r2SCANh gives LuSc3Ga2Al2O12 in #146 (-1.2% uniaxial strain along [0001]) a computed smallest direct gap of 5.980 eV.

r2SCAN+D3(BJ) gives Ga4Te2SeS in #156 (-2.4% uniaxial strain along [11-20]) a computed smallest direct gap of 0.269 eV.